DFT results

[WC] HgSc4Sb4S in R3m, no. 160 (remark: doubtful: it includes the strain energy of another functional's geometry): formation energy = -0.4 eV/atom
[r2SCAN+SOC] LaPt4Pd in P-6m2, no. 187: volume = 19 Å³/atom
[DFT (r2SCAN)] Ge3As4 in Fd-3m: density of states within about 0.4 eV of the Fermi level = 0.511 states/eV per atom, highest zone-centre vibration of the computed cell = 218.6 cm⁻¹
[PET-MAD-S 1.6 (machine-learned potential)] MgCd2BeS4 in Pm, no. 6: formation energy = -1.1 eV/atom
[r2SCAN+D3(BJ)] Al7P2As3Sb2 in R3m, no. 160, +3% biaxial strain in the (10-10) plane: computed band gap = 0.3 eV
[HISS] CuCd2InS4 in I-42m, no. 121: elastic constant C13 = 58.37 GPa, elastic constant C33 = 88.69 GPa, elastic constant C44 = 34.21 GPa, Poisson's ratio (Hill average) = 0.342, longitudinal speed of sound in a polycrystal = 4.535 km/s, transverse speed of sound in a polycrystal = 2.222 km/s
[Stillinger-Weber (force field)] Cd3HgZn2Se6 in Cm: shear modulus (Hill average) = 28.26 GPa, Young's modulus (Hill average) = 72.86 GPa, highest zone-centre vibration of the computed cell = 312.7 cm⁻¹, Poisson's ratio (Hill average) = 0.289, longitudinal speed of sound in a polycrystal = 3.959 km/s, transverse speed of sound in a polycrystal = 2.156 km/s
[DFT (r2SCAN)] Ba8NiPt3 in R-3m, no. 166: density of states within about 0.4 eV of the Fermi level = 0.628 states/eV per atom, highest zone-centre vibration of the computed cell = 105.7 cm⁻¹, energy of mixing from Ba2Pt and Ba2Ni in the R-3m structure = 2.228 meV/atom
[hybrid DFT (HSE06)] Hf4NiZn in Cmmm, no. 65: density of states within about 0.2 eV of the Fermi level = 0.327 states/eV per atom
[hybrid DFT (HSE06)] PbF3 in Fm-3m: computed band gap = 3.2 eV
[AM05] ZnLaSn in I4/mmm, on the lattice of MgLaSn (remark: doubtful: the average over energy may be far from the value at the Fermi level itself, and can even change the other way): density of states within about 0.2 eV of the Fermi level = 0.433 states/eV per atom
[DFT (PBEsol)] ZrTiSb2O in C2/m: lowest optical phonon at the zone centre (negative if imaginary) = 33.73 cm⁻¹